First-principles data

formula  case  theory  remark  result
one He atom on free-standing monolayer h-BN with a four-atom hole (one N and its three neighbours) whose 6 rim atoms are replaced by O  physisorbed configuration  r²SCAN+rVV10  -  distance along the surface normal from the sheet mid-plane 1.90 Å; lateral offset from the center of the defect 0.01 Å; AIM atomic charge q(He) -0.01 e; minimum guest-to-sheet helium–oxygen distance r_min 3.17 Å; maximum displacement d_max of any atom in the sheet 0.01 Å; magnetic moment from the integrated net spin density 0.00 μB
one Ne atom on free-standing monolayer h-BN with a single B vacancy  in its physisorption well  r²SCAN+rVV10  -  distance along the surface normal from the sheet mid-plane 2.73 Å; lateral offset from the center of the defect 0.86 Å; AIM atomic charge q(Ne) -0.01 e; minimum guest-to-sheet neon–nitrogen distance r_min 3.17 Å; minimum guest-to-sheet neon–boron distance r_min 3.32 Å; maximum displacement d_max of any atom in the sheet 0.06 Å
one Co atom on free-standing graphene with a six-atom hole (one ring) whose 6 rim atoms each carry one F  where it lands  r²SCAN+rVV10  this method missed its lab check  atom–sheet distance, measured from the sheet's mid-plane 1.60 Å
lone bismuth (Bi) atom on free-standing monolayer hexagonal BN with a single B vacancy whose 3 surrounding atoms are O-substituted  adsorbed state, relaxed  r²SCAN+rVV10  this method missed its lab check  atom–sheet distance, measured from the sheet's mid-plane 3.29 Å
lone Sb atom on a substrate-free h-BN monolayer having a single vacancy at an B site  at the highest point of the minimum-energy path through the sheet  r²SCAN+rVV10  the top is a crossing of two electronic states  atom–sheet distance, measured from the sheet's mid-plane 0.43 Å; Bader partial charge of antimony 1.47 e; Hirshfeld spin population of Sb, N↑ − N↓ 0.21 μB; spin moment of the whole cell (N↑ − N↓) 0 μB; minimum Sb–N separation 1.98 Å; energy penalty for distorting the sheet 1.98 eV
one Ca atom on free-standing monolayer 1H-WSe2 with two Se vacancies, one in each face and as close as they can be  where it lands  r²SCAN+rVV10  this method missed its lab check  atom–sheet distance, measured from the sheet's mid-plane 2.61 Å
one Na atom on free-standing graphene with a trivacancy  where it lands  r²SCAN+rVV10  this method missed its lab check  atom–sheet distance, measured from the sheet's mid-plane 1.75 Å
one Mn atom on a free-standing pristine MoTe2 monolayer with the trigonal prismatic 1H structure  at the lowest-energy site  r²SCAN+rVV10  -  atom–sheet distance, measured from the sheet's mid-plane 0.00 Å; Bader partial charge of manganese 0.43 e; Hirshfeld spin population of Mn, N↑ − N↓ 2.63 μB; spin moment of the whole cell (N↑ − N↓) 3 μB; minimum Mn–Mo separation 2.40 Å; minimum Mn–Te separation 2.70 Å
single Cr adatom on free-standing monolayer h-BN with one B monovacancy under 2% biaxial tensile strain  at the highest point of the minimum-energy path through the sheet  r²SCAN+rVV10  -  atom–sheet distance, measured from the sheet's mid-plane 0.01 Å; Bader partial charge of chromium 1.47 e; Hirshfeld spin population of Cr, N↑ − N↓ 2.75 μB; spin moment of the whole cell (N↑ − N↓) 3 μB; minimum Cr–N separation 1.77 Å; energy penalty for distorting the sheet 0.52 eV
Ta (single atom) / free-standing pristine 1L 1T-HfSe2  adsorbed state, relaxed  r²SCAN+rVV10  this method missed its lab check  atom–sheet distance, measured from the sheet's mid-plane 2.27 Å
one Ag atom on a free-standing h-BN monolayer with a four-atom vacancy (one B atom plus its three nearest neighbors removed)  adsorbed state, relaxed  r²SCAN+rVV10  this method missed its lab check  atom–sheet distance, measured from the sheet's mid-plane 1.39 Å
one Ar atom on free-standing pristine monolayer InSe  in its well within the opening  r²SCAN+rVV10  -  distance along the surface normal from the sheet mid-plane 0.00 Å; AIM atomic charge q(Ar) -0.14 e; minimum guest-to-sheet argon–indium distance r_min 2.94 Å; enlargement of the opening, measured as the mean in-plane movement of the guest's nearest neighbours away from it 0.25 Å; maximum displacement d_max of any atom in the sheet 0.26 Å; magnetic moment from the integrated net spin density 0.00 μB
Ir adatom on a free-standing 1T-HfS2 monolayer with a nearest-neighbour S divacancy across the layer, one vacancy in the top and one in the bottom face  adsorbed state, relaxed  r²SCAN+rVV10  this method missed its lab check  atom–sheet distance, measured from the sheet's mid-plane 1.53 Å
isolated Cd atom on substrate-free 1H-WSe2 single layer with a through-thickness Se divacancy, one Se atom missing from each face at the same lateral site  adsorbed state, relaxed  r²SCAN+rVV10  this method missed its lab check  atom–sheet distance, measured from the sheet's mid-plane 3.78 Å
lone Ar atom on a substrate-free monolayer of hexagonal BN with one vacant B site  saddle-point configuration for penetration  r²SCAN+rVV10  -  distance along the surface normal from the sheet mid-plane 0.07 Å; lateral offset from the center of the defect 0.13 Å; AIM atomic charge q(Ar) 0.14 e; minimum guest-to-sheet argon–nitrogen distance r_min 2.18 Å; minimum guest-to-sheet argon–boron distance r_min 2.56 Å; enlargement of the opening, measured as the mean in-plane movement of the guest's nearest neighbours away from it 0.17 Å
Fe single atom + 2 V_S2 (adjacent columns) in free-standing 1H-MoS2 monolayer  at the highest point of the minimum-energy path through the sheet  r²SCAN+rVV10  -  atom–sheet distance, measured from the sheet's mid-plane 0.24 Å; Bader partial charge of iron 0.13 e; Hirshfeld spin population of Fe, N↑ − N↓ 2.47 μB; spin moment of the whole cell (N↑ − N↓) 2 μB; minimum Fe–Mo separation 2.23 Å; minimum Fe–S separation 2.38 Å